First-principles data

a regular Si atom (as a self-trapping site) near the interface of amorphous HfO2 on amorphous SiO2 (site in the amorphous SiO2 film, 2.9 Å off interface 1, CN = 4 (O)) was studied in TASK (remark: one site in one model; one charge is only metastable; a nearby site is lower; not converged with the cell's size; the same calculation in HSE06 missed its lab check), where its ε(0/-2) − E_VBM, a-HfO2 equals 5.88 eV and its ε(-1/-2) − E_VBM, a-HfO2 equals 5.79 eV.
Within HISS, missing O atom near the interface of amorphous HfO2 with amorphous Al2O3 (site in the amorphous HfO2 film, 4.1 Å off interface 1, CN = 3 (Hf)) (remark: one site in one model; the glass itself may hold the carrier; the same calculation in HSE06 missed its lab check) is found to have an ε(0/-1) − E_VBM, a-HfO2 of 5.61 eV and an ε(-1/-2) − E_VBM, a-HfO2 of 5.78 eV.